## TiBH (space group R-3m, no. 166)
GGA-PBEsol results
electrical resistivity at 300 K: 8 micro-ohm cm